W(110) (clean surface), HfCl4 adsorbed on a full inhibitor layer of methanethiol (bound by MeSH → CH3S* + ½ H2; 8.1 per nm²), less one molecule per cell,, 1.48 nm² supercell by r2SCAN+rVV10 (remark: the reference layer relaxed to a lower form) -> shortest distance from the molecule's Hf to an inhibitor's H 2.87 angstrom, precursor Hf height above the top non-hydrogen atom of the undisturbed layer 3.4 angstrom, total Bader charge of the adsorbed molecule -0.07 e